According to RPBE + transition-state theory with r²SCAN vibrations, the Si adatom on the Si-terminated (001) surface of MnP-type RhSi (ideal cut, lowest-energy termination) (remark: the same calculation in r2SCAN missed its lab check on pure metals' adatoms; its lowest form is Si vacancy plus 2 × Si adatom; a lower form of the defect may exist; this ideal face wouldn't be stable in equilibrium) has a log10 of the defect's own diffusion coefficient in cm²/s at 300 °C (along [010]) of -8.8.

At the r²SCAN + transition-state theory with r²SCAN vibrations level, La on Al's site paired with one Al vacancy in LaAl2 (space group Fd-3m, No. 227) (remark: this method missed its lab check on diffusion in compounds) shows a log10 of the defect's own diffusion coefficient in cm²/s at 300 °C of -17.8.